Computed values

Al(acac)I2 adspecies on the (110) surface of Al/Ir-terminated IrAl, acac: acetylacetonate / rev-vdW-DF2 (remark: some starts fell apart, so it may be short-lived) / vibrational zero-point energy change accompanying adsorption: -0.02 eV / net QTAIM charge on the adsorbate: -0.74 e / work function change upon adsorption at one adsorbate per 1.79 nm²: -0.30 eV / highest unscaled harmonic adsorbate frequency ω_max: 3039 cm⁻¹
elementary step Al(CH3CH(CH2)CH3)2(Me-amd)* → Al(CH3CH(CH2)CH3)2* + Me-amd* on the mixed Al/Co termination of CoAl(110), Me-amd: N,N'-dimethylacetamidinate / optB88-vdW//rev-vdW-DF2 (remark: this method puts whole depositions too far uphill; the program warned about an electronic state) / reaction energy for separately adsorbed reactants and products: -0.27 eV
Ru(acac)3 adsorbed on Ru(0001) precovered with 5.7 NH per nm², 1.59 nm² cell, acac: acetylacetonate / rev-vdW-DF2 (remark: this method missed its lab check on clean surfaces) / adsorption energy, with more negative values meaning stronger binding: -1.76 eV / change in E_ads with respect to the pristine surface (positive = less strongly bound): 1.39 eV
bare Co(0001), surface Co atom (bonded to 9 Co, and to Cl of the adsorbate; 0.1 Å above the adsorbate-free surface's top heavy atom; one of 3 alike) beside reacted AlMe2Cl (split into CH3Al (on Co), CH3 (on Co) and Cl (on Co)), coverage 1.19 per nm² / r2SCAN ΔSCF on r2SCAN+rVV10 geometries (remark: its lab check passed, but had no case like this; other products may be lower; about the mean of a spin-split line) / ΔE_B(Co 2p3/2) relative to the substrate line: -0.15 eV / Co 2p3/2 initial-state shift vs. the substrate line: -0.15 eV / final-state (screening) contribution to the Co 2p3/2 binding energy shift from the substrate line: 0.00 eV
germanium-I, Ti_Ge, at the measured lattice, charge 0, atom: Ge with 3 Ge at 2.45 Å and 1 Ti at 2.52 Å, 2.5 Å from the defect / r2SCAN meta-GGA / Ge Bader charge q (ground state): -0.36 e / defect-induced change in the Bader charge on germanium: -0.36 e
amorphous InGaZnO4 with 6.9 OH per nm², Cl atom (in Cl2HOZr; bonded to Zr; accepting an H bond from O; one of 2 alike) of the adsorbed product of the step O-ZrCl3* + H2O → O-ZrCl2(OH)* + HCl (earlier: ZrCl4 binds at O-H and loses Cl as HCl), coverage 0.86 per nm² / r2SCAN on r2SCAN+rVV10 geometries (remark: one small patch, and a learned potential made the glass; the surface is metastable, as it has a lower form; the product may have lower forms) / ground-state q_Bader(Cl): -0.70 e / Bader charge on Cl in the core-hole state, including the charge of the hole: 0.04 e / Bader electrons gained by the adsorbate upon core-hole creation (overestimates the charge transfer): 0.20 / highest minus lowest initial-state Cl 2p3/2 core-level shift (CLS) among like atoms: 0.09 eV
dissociation of adsorbed CH3N into CH3* and N* on Si-terminated NbSi2(10-12) / harmonic transition-state theory on optB88-vdW//rev-vdW-DF2 (remark: the same calculation in rev-vdW-DF2 missed its lab check on barriers; the surface itself rearranges) / log10 k_fwd (s⁻¹) at 200 °C: -4.3 / log10 k_fwd (s⁻¹) at 300 °C: -1.1 / log10 k_fwd (s⁻¹) at 400 °C: 1.1 / base-10 logarithm of the per-site reverse rate constant in s⁻¹ at 300 °C and unit coverages: -5.1
a-Si3N4 slab terminated by NH2 (4.3 nm⁻²) and NH (4.3 nm⁻²), reaction [C11H19O2]* + Ru(tmm)(CO)3 → [C11H19O2]Ru(tmm)(CO)2* + CO (Ru(tmm)(CO)3 = tricarbonyl(trimethylenemethane)ruthenium) at a full inhibitor layer of 2,2,6,6-tetramethyl-3,5-heptanedione (enol) (bound by Hthd + NH2* → C11H19O2* + NH3; 1.7 per nm²), simulation cell cross-section 1.16 nm² / optB88-vdW//r2SCAN+rVV10 (remark: not checked against measurements; an unconfirmed saddle; its edge-sharing tetrahedra may be unusually reactive; one patch of a glass that a learned potential made; the slab has a lower form) / transition-state level, with the zero of energy at the separated reactants: 1.85 eV / reaction barrier from the adsorbed state: 2.53 eV
reaction of Al(N(CH3)2)2* with Ta(CH3)3Cl2* to form Al(N(CH3)2)2Cl* and Ta(CH3)3Cl* on Al-terminated Al3Ta(110) / r2SCAN+rVV10//rev-vdW-DF2 (remark: the same calculation in rev-vdW-DF2 missed its lab check; an adsorbed state has a lower form, perhaps behind a barrier; the program warned about an electronic state; a lower minimum lies just before the saddle; the top lies below the separated reactants or products) / ΔE‡ from the separately adsorbed reactants: -0.68 eV
gas-phase dissociative electron attachment e⁻ + GeMeI2 → GeI2 + CH3⁻ / PBE0-D3(BJ)//ωB97X-D3(BJ) (remark: not checked against measurements) / E_th (thermochemical, 0 K): 1.54 eV
the reaction cyclo[CH(SiCl3)CHCHCHCH]* → (Cp)* + SiCl3* on Ni/Si-terminated NiSi(111) / harmonic transition-state theory on optB88-vdW//rev-vdW-DF2 (remark: the same calculation in rev-vdW-DF2 missed its lab check on barriers) / log10 k_fwd (s⁻¹) at 200 °C: 0.3 / log10 k_fwd (s⁻¹) at 300 °C: 2.7 / log10 k_fwd (s⁻¹) at 400 °C: 4.4 / base-10 logarithm of the per-site reverse rate constant in s⁻¹ at 300 °C and unit coverages: -4.7 / log10 of the reactive sticking coefficient at 300 °C: -0.7
wurtzite AlN in P63mc, S migration by the vacancy mechanism, path: the lowest for long-range travel within one plane, on N's site, paired with a vacancy of N, charge +2 / DD-r2SCAN (remark: the pair may not be bound; a rival form or path lies close; not checked against measurements) / lowest eigenvalue of the saddle-point elastic dipole tensor relative to the orientation-averaged ground state (positive for lattice expansion): -6.2 eV / middle principal value of the elastic dipole difference between the transition state and the orientational average of the ground state, positive for expansion: 2.7 eV / largest principal value of the saddle-point elastic dipole tensor relative to the orientationally averaged ground-state dipole tensor (positive for lattice expansion): 13.3 eV
monoclinic HfO2 in P21/c, F on O's site, on the O site with 3 Hf neighbours at a mean 2.08 Å, net spin 1 μB at charge 0 and 0 μB at charge -1 / HSE06 hybrid DFT (remark: the host also self-traps holes; such energies were too low in their lab check) / vertical emission energy for radiative hole capture at charge state -1: 4.87 eV
vacant N site near the boundary between Al2O3 and GaN(0001), 4.1 Å into the GaN from interface 1, the Ga face, (0001), of GaN against Al2O3, total charge +1, reaction: the N vacancy + H2 → 2 H on its cations / r2SCAN + harmonic transition-state theory (remark: one path at one site in one model; the H2 is bound to the site; only H's modes are counted; no tunnelling; not checked against measurements) / reverse H/D kinetic isotope effect at 125 °C: 1.3 / reverse H/D kinetic isotope effect at 400 °C: 1.3
B2 nickel monoaluminide, Ga_Ni / DFT (PBEsol) (remark: not checked against measurements) / ΔE^f (hydrostatic, ΔV/V_0 = -1.5%): 107 meV / ΔE^f (hydrostatic, ΔV/V_0 = +1.5%): -106 meV / change in defect formation energy at -2% biaxial strain in the (001) plane: 87 meV / change in defect formation energy at +2% biaxial strain in the (001) plane: -114 meV / formation energy relative to the unstrained crystal at -1% strain under [100] uniaxial stress: 12 meV / formation energy relative to the unstrained crystal at +1% strain under [100] uniaxial stress: -17 meV
F⁻-assisted reaction Si(OSiH3)(OH)2-OSiH3 + H2O (aq, Si-O cleavage, SiO2 cluster model), associative pathway, 3 additional explicit waters, etchant concentration 1 mol/L / B3LYP-D4/C-PCM (remark: this method missed its lab check) / free-energy increase ΔG at 25 °C between the two states identified by ωB97M-V as setting the barrier: 81.2 kJ mol⁻¹
the Σ43 (335)[1-10] symmetric tilt grain boundary in fcc Cu / r2SCAN meta-GGA (remark: may depend on the cell's size) / radius of the largest sphere that contains no nucleus: 1.93 Å
freestanding (001)-oriented tetragonal ZrO2 (P42/nmc) thin film with a thickness of 12 cation layers, bare slab, Miller indices for a 3.6 × 3.6 × 5.2 Å cell / r2SCAN+rVV10 (remark: not checked against measurements; the k-mesh can miss a band edge) / electron affinity from the bulk CBM, averaged over both surfaces: 3.59 eV
a-InGaZnO (In:Ga:Zn = 5:1:3), H atom (neighbours Zn at 1.68 Å (which has 4 O), Zn at 1.76 Å (4 O), Zn at 1.94 Å (4 O); nearest O at 2.44 and 2.50 Å) at interstitial H (charge -1; as H on metal; nearest metals Zn at 1.7 Å, Zn at 1.8 Å, Zn at 1.9 Å, In at 3.3 Å and In at 3.3 Å) / HSE06 on r2SCAN geometries (remark: such values missed their lab check, which had only other elements; a learned potential made the glass; usually not the lowest form at this charge) / C_Q (e²qQ/h) of ²H: -0.037 MHz / asymmetry parameter η of the electric field gradient tensor: 0.62
gaseous Re(OH)4, name: tetrahydroxorhenium / B2GP-PLYP-D3(BJ)//ωB97X-D3(BJ) (remark: not checked against measurements; a ground state's spin is unsure) / adiabatic electron affinity (AEA): 1.58 eV / vertical electron detachment energy of the anion: 2.03 eV
W(110) (clean surface), Mo(CO)6 adsorbed on a full inhibitor layer of hexafluoroacetylacetone (enol) (bound by Hhfac → C5HO2F6* + ½ H2; 2.0 per nm²), less one molecule per cell,, simulation cell cross-section 1.48 nm² / transition-state theory on r2SCAN+rVV10 (remark: not checked against measurements; with estimated vibrations) / Arrhenius activation energy for molecular desorption (250 °C): 4.16 eV / log10 of the pre-exponential factor for molecular desorption in s⁻¹ at 250 °C: 19.5 / log10 k_des (k_des in s⁻¹) for desorption of the intact molecule at 150 °C: -30.0 / log10 k_des (k_des in s⁻¹) for desorption of the intact molecule at 250 °C: -20.5 / log10 k_des (k_des in s⁻¹) for desorption of the intact molecule at 350 °C: -14.1
gas-phase reaction SiCl3OCH(CH2N(CH3)2)(CH3) → CH3N(CH3)CH2CHCH2 + SiCl3OH / CCSD(T)//PBE0-D3(BJ) (remark: not checked against measurements) / reaction enthalpy Δ_rH at T = 298 K: 73.5 kJ mol⁻¹
amorphous In-Zn-O with In:Zn = 2:1, O atom (bonded to 3 In and 1 Zn at 2.05 to 2.28 Å), quenched structure 1, no defects / r2SCAN meta-GGA (remark: such values missed their lab check; a learned potential made the glass) / ¹⁷O quadrupolar coupling constant C_Q: -3.55 MHz / asymmetry parameter η of the electric field gradient tensor: 0.86
Ge–Ge scission by F⁻ in aqueous media (germanium modeled as the GeF3–GeH3 cluster), 1 M etchant, 3 more waters treated explicitly, associative channel, distinct from the lowest-lying path found / PBE0-D3(BJ)/SMD//B3LYP-D4 (remark: this method missed its lab check; rough, as a constrained structure stands in for a saddle; ωB97M-V's barriers for Ge and SiGe are far above those from measured etch rates) / activation free energy at 25 °C (largest rise from the reactants or any earlier minimum): 139.5 kJ mol⁻¹